DFT results

[vdW-DF-cx] Al₃BN₂P₂ (space group #156) (remark: doubtful: it includes the strain energy of another functional's geometry): formation enthalpy = -0.80 eV/atom
[r2SCAN+SOC] U2Fe2Sn (space group P4/mbm), In substituting for Sn, 25% In (remark: doubtful: the average over energy may be far from the value at the Fermi level itself, and can even change the other way): electronic density of states near the Fermi level (within about 0.4 eV) = 1.359 states/eV per atom
[r2SCAN+D3(BJ)] ZrPtSe₂Te₂ (space group #8), freestanding sheet, 1-layer slab (remark: doubtful): VBM depth below vacuum = 5.09 eV
[rev-vdW-DF2] HfTiMoCo (space group #216), (110)-oriented surface, thickness t = 8.8 Å (remark: doubtful: it includes the strain energy of another functional's geometry): E_surf = 2.46 J/m^2
[TM] K₂BaPtO₄ (space group #119), Bi_Pt, 1 in every 4 substituted: electronic density of states near the Fermi level (within about 0.4 eV) = 0.803 states/eV per atom
[N12] YSc4Hf (space group Amm2): electronic density of states near the Fermi level (within about 0.4 eV) = 1.587 states/eV per atom
[vdW-DF3-opt2] stannite-type Cu₂HgSnTe₄, Mo_Sn, 1 in every 4 substituted (remark: doubtful: it includes the strain energy of another functional's geometry): substitutional energy = 1.79 eV
[r2SCAN+rVV10] Cr₂CoB₂ (space group #127), V_B⁰, 40-atom simulation cell: electronic density of states near the Fermi level (within about 0.4 eV) = 0.584 states/eV per atom, DOS spin polarization near EF = 47.47 %, total spin moment per cell = 35.43 μB, maximum site-projected spin moment = 1.641 μB
[PET-OMat-S (machine-learned potential)] WTiSiC₃ (space group #156): formation enthalpy = 0.12 eV/atom
[PBEsol] CaCl2 (space group Pbcn): calculated largest gap near EF = 5.524 eV, calculated HOMO-LUMO gap = 5.524 eV; vs measured: CaCl2 (Pnnm): band gap = 10.5 eV (single crystal, XPS and quantum yield)
[WC] Ni₃In₄ (space group #12), (110)-oriented surface, thickness t = 11.6 Å (remark: doubtful: it includes the strain energy of another functional's geometry): E_surf = 1.31 J/m^2
[HSE06] BaIn₃Bi, (100)-oriented slab, ~7 Å thick, outermost In replaced by Pb: calculated band gap = 0.00 eV